Computed values

## CsYS2 (P63/mmc)
DFT-HSE06 results
computed VBM–CBM gap: 3.18 eV

## ordered Mg$_{0.6}$Hg$_{0.4}$Te (R3m), at 1 GPa
DFT-PBEsol results
computed VBM–CBM gap: 0.48 eV

## Al$_3$BP$_3$As (Pmm2), +1.5% biaxial strain in the (001) plane, other dimensions held
DD-RSH-CAM results
computed VBM–CBM gap: 1.64 eV

## SrCu2O2 (I41/amd), -1% uniaxial strain along [001]
DFT-r2SCAN results
computed VBM–CBM gap: 2.17 eV
experiment: unstrained SrCu2O2 (tetragonal, I41/amd): band gap 3.3 eV (direct)